At the r2SCAN level, Sc4Ir2In5 [P2/m] shows an atomic volume of 21.1 Å3/atom.

According to r2SCAN, the (110) surface of TiWN2 [P4/mmm] has a γ_surf of 1.07 J/m².

At the r2SCAN level, the (11-1) surface of V5C2 [C2/m] shows a vacuum work function of 3.49 eV.

According to r2SCAN, Mg3NiO4 [R-3m] (remark: the magnetic order is undecided) has a max. atomic moment of 1.64 Bohr magnetons, a volume magnetization μ_0M of 0.32 T and an energy gain of the FM state over the most stable alternative spin configuration of 0.0 meV per magnetic atom.